Calculated properties

Q: What does r2SCAN + T-matrix and Boltzmann transport give for C-site Cl (Cl_C) in 4H-SiC (4H phase, 1×10²⁰ cm⁻³ defects on C h sites, charge state -1, without free-carrier scattering) (remark: this method missed its lab check on dopants that give free carriers; the defect's scattering is probably a little low)?
A: The lattice thermal conductivity perpendicular to the c axis at 300 K is 226 W m-1 K-1 and the c-axis lattice thermal conductivity κ_L at 300 K is 194 W m-1 K-1.